Calculated properties

According to PBEsol ΔSCF on r2SCAN+rVV10 geometries, a surface Ti atom (bonded to 5 N, and to N of the adsorbate; level with the adsorbate-free surface's top heavy atom; one of 3 alike) beside intact adsorbed HfCp(NMe2)3 on bare TiN (100) substrate (coverage 0.86 × 10¹⁴ cm⁻²) (remark: its lab check passed, but had no case like this; its calibration, in a metal, may not carry over) has a core-level Ti 2p3/2 binding energy (from the Fermi level, calibrated to one measured line) of 454.89 eV. At the PBEsol ΔSCF on r2SCAN+rVV10 geometries level, a surface Ti atom (bonded to 8 Si, and to C of the adsorbate; level with the adsorbate-free surface's top heavy atom) beside intact adsorbed pyridine on clean (001) face of TiSi2 in the C54 structure (coverage 0.64 × 10¹⁴ cm⁻²) (remark: its lab check passed, but had no case like this; the thin slab distorts; the surface is metastable, as it has a lower form; its calibration, in a metal, may not carry over) shows a core-level Ti 2p3/2 binding energy (from the Fermi level, calibrated to one measured line) of 453.83 eV. At the r2SCAN ΔSCF on r2SCAN+rVV10 geometries level, a surface Ti atom (bonded to 4 O and 2 Cl; 2.6 Å below the surface's top heavy atom) of chlorinated rutile TiO2(110), with 2.6 terminal Cl and 2.6 bridging Cl per nm² (remark: its lab check passed, but had no case like this; its calibration, in a metal, may not carry over; less sure, as electrons probably drifted into a level that the hole pulls down; less sure for a transition metal in a compound) shows a core-level Ti 2p3/2 binding energy (from the vacuum level, calibrated to one measured line) of 464.21 eV. According to LAK ΔSCF on r2SCAN geometries, the mean line of the regular Ti atoms inside the electrode in a stack of TiN(001)/a-HfO2/TiN(001) stack with 5.2 extra O atoms per nm² (remark: one small model of the interface; the stack has a lower, rebuilt form) has a core-level Ti 2p3/2 binding energy (from the Fermi level, calibrated to one measured line) of 454.93 eV. According to PBEsol ΔSCF on r2SCAN geometries, a Ti atom (bonded to 3 N at 2.06 to 2.14 Å, 1 C at 2.08 Å and 2 O at 2.14 to 2.23 Å; bonded to the added C; in the electrode's outer plane that the polarization points towards) at interstitial C (1.4 Å outside the electrode's outer plane that the polarization points towards) in a stack of TiN(111)/Hf0.5Zr0.5O2 (orthorhombic)/TiN(111) + 5.6 O/nm² (remark: atoms' shifts narrowly missed their lab check; one small model of the interface; the oxide has a head-to-head domain wall; includes a wider rearrangement of the stack) has a core-level Ti 2p3/2 binding energy (from the Fermi level, calibrated to one measured line) of 455.26 eV, a core-level Ti 2p binding-energy shift (relative to the mean line inside the electrode without the defect) of -0.34 eV, an initial-state part of the Ti 2p shift (relative to the mean line inside the electrode without the defect) of -0.32 eV and a final-state (screening) part of the Ti 2p shift (relative to the mean line inside the electrode without the defect) of -0.02 eV.